Computed values

crystal  system  theory  remark  harmonic wavenumber [cm-1]
α-cristobalite SiO2(101) surface with 4.9 single silanol groups per nm²  band of the Si-O stretch of OH bonded to Si (the higher in wavenumber of 2 such; one mode per cell) at the reacting site after the step O-Ru(EtCp)* + N2H4 → O-Ru(NHNH2)* + EtCpH (earlier: Ru(EtCp)(dmpd) binds at O-H and loses dmpd as Hdmpd; dmpd = 2,4-dimethylpentadienyl), simulation cell of 1.6 nm²  PBEsol  such values missed their lab check in r2SCAN+rVV10; the product may have lower forms  977